Calculated properties

Crystal; Method; Remark; ΔHr(T = 298 K) [kJ/mol]; Reaction Gibbs free energy (T = 100 °C, p = 1 bar) [kJ/mol]; Reaction Gibbs free energy (T = 200 °C, p = 1 bar) [kJ/mol]; Reaction Gibbs free energy (T = 300 °C, p = 1 bar) [kJ/mol]; Reaction Gibbs free energy (T = 400 °C, p = 1 bar) [kJ/mol]
the gas-phase protolysis TaCl5 + PH3 → Ta(PH2)Cl4 + HCl; ωB97M-V//ωB97X-D3(BJ); this method missed its lab check on transition metals' reaction enthalpies; 84.3; 82.0; 81.1; 79.9; 78.6